Ta3Si (P1, #1), Ti atom occupying a Ta lattice site (4-fold site), 1 out of 24 by PET-OMat-S (machine-learned potential) => energy of substitution -0.24 eV
Na6S2O9 (I4/mmm, #139), neutral vacant S site, 34-site supercell, all Δμ = 0 relative to the elemental phases by DFT-PBEsol => defect formation energy 14.03 eV
FrLuS2(11-20) surface (R-3m, #166), 7.9 Å thick film by mTASK (remark: doubtful) => calculated min. direct gap 4.262 eV
K3BAs2(110) surface (C2/c, #15), 6.3 Å thick film by DFT-PBEsol => CBM depth below vacuum 1.71 eV
Au6CuAl2 (Fmmm, #69) by r2SCAN+D3(BJ)-ATM => electronic DOS in a window of about ±0.2 eV centered on the Fermi energy 0.269 states/eV per atom
Ba2RhNi2 (R-3m, #166) by TM => electronic DOS in a window of about ±0.2 eV centered on the Fermi energy 0.784 states/eV per atom
In6NP5 (Pmm2, #25), Sn atom occupying an In lattice site (site 4 of 4), 1 out of 12 by N12 (remark: doubtful: it includes the strain energy of another functional's geometry) => energy of substitution 0.53 eV
LaInO3 (P63/mmc), Sr substituting for La, 1 in 6 by DFT-HSE06 => net spin magnetic moment per cell 1 Bohr magnetons, largest on-site spin moment 0.106 Bohr magnetons
GaAl4P2As3(100) surface (Imm2, #44), 7.9 Å thick film by DFT-HSE06 => CBM depth below vacuum 4.01 eV
Sr2SiO4(010) surface (Fddd, #70), 12.7 Å thick film by MACE-MPA-0 (machine-learned potential) => surface energy per unit area 1.15 J m-2
A15 Nb3Ir, Fe atom occupying an Ir lattice site, 1 out of 8 by DFT-r2SCAN => a-axis length 5.139 angstrom, mean distance between the dopant and its 12 nearest neighbours 2.843 angstrom, ΔV/V (per-atom volumes) -0.601 %
Pt2AuSn4, (0001)-oriented film, roughly 9 angstroms thick, using the ordered phase's crystallographic axes by MVS => work function 4.10 eV
TaRu3(0001) surface (R-3m, #166), 21.9 Å thick film by DFT-PBEsol => surface energy per unit area 2.58 J m-2
Sr2Pd2Si3Ge3 (C2) by DFT-r2SCAN => formation energy from the elements -0.54 eV/atom
Al4P3As (P3m1, #156), Si atom occupying an As lattice site, 1 out of 4 by DFT-PBEsol => energy of substitution 1.96 eV
CsKCdPb (Ama2, #40) by DFT-r2SCAN => a-axis length 6.836 angstrom, b lattice parameter 8.878 angstrom, cell parameter along the c axis 11.55 angstrom
PtAgBi6 (R-3), (11-20) surface, 10.5 Å film by DFT-PBEsol => surface energy per unit area 0.58 J m-2
InGaSn2 (P4/mmm, #123), Cd atom occupying a Ga lattice site, 1 out of 8 by MS1 (remark: doubtful: the cells may differ in a second way, such as a distortion that only some of them made, so their differences needn't come from the stated change) => electronic DOS in a window of about ±0.4 eV centered on the Fermi energy 0.454 states/eV per atom
Fe3Ni5 (Cmmm, #65) by DFT-PBEsol => total magnetic moment per atom 1.38 μ_B/atom
Y5SiSe5 (P-1, #2), neutral vacant Y site (site 3 of 3), periodic cell with 33 atoms by DFT-PBEsol (remark: doubtful: it relaxed to a cell whose proportions differ from the given one's by over 8%) => electronic DOS in a window of about ±0.4 eV centered on the Fermi energy 0.168 states/eV per atom
NbW3Se4Te4 (P3m1, #156), Bi atom occupying a W lattice site (site 2 of 3), 1 out of 9 by DFT-r2SCAN => electronic DOS in a window of about ±0.4 eV centered on the Fermi energy 0.356 states/eV per atom
HgZn2SSe2 (I-4m2), neutral Hg-on-Se antisite, 30-atom cell by DFT-r2SCAN => mean radial displacement of the defect's first coordination shell (positive outward) 0.054 angstrom, largest displacement magnitude among host-lattice atoms 0.655 angstrom
Co35Sb (P-6m2, #187) by AM05 => electronic DOS in a window of about ±0.4 eV centered on the Fermi energy 1.005 states/eV per atom, near-EF spin polarization -52.79 %, largest on-site spin moment 1.648 Bohr magnetons
BaMnAs2O8(100) surface (C2/m, #12), 8.1 Å thick film by HISS (remark: not the ground state) => ionization energy 8.09 eV
open-framework Si (Si24) (Cmcm), F substituting for Si (site 2 of 3), 1 in 36 by DFT (LDA) (remark: doubtful: it includes the strain energy of another functional's geometry) => energy of substitution -1.34 eV
Y4N2BrCl5 (Cm, #8) by DFT-HSE06 (remark: doubtful: it includes the strain energy of another functional's geometry) => E_mix (ref. Y2NCl3 and Y2NBr3, both C2/m) -1.095 meV atom⁻¹
GaAl2As2Sb(010) surface (Imm2, #44), 18.5 Å thick film by DFT-HSE06 => surface energy per unit area 0.82 J m-2
Y2IrNi (P2_1/m, #11) by DFT-HSE06 (remark: doubtful: it includes the strain energy of another functional's geometry) => formation energy from the elements -0.70 eV/atom
Ti2PtNi2, (100)-oriented film, about 10 Å thick, orientation given in the ordered crystal's axes, with cobalt in place of the outermost nickel by DFT-PBEsol => work function 4.05 eV
HfInSe2 (R3m, #160) by SevenNet-l3i5 (machine-learned potential) => volume 25.2 Å^3/atom
La5Ir2Sb (Fmmm, #69), neutral vacant La site (3-fold site), periodic cell with 32 atoms by HISS => electronic DOS in a window of about ±0.4 eV centered on the Fermi energy 0.700 states/eV per atom
V6Mo2Mn (C2/m), (010) surface, 4.3 Å film by DFT-PBEsol => electronic DOS in a window of about ±0.2 eV centered on the Fermi energy 1.557 states/eV per atom